At the r2SCAN level, Sc4MgIr5 in P4/mmm shows a formation energy from the elements of -0.99 eV/atom.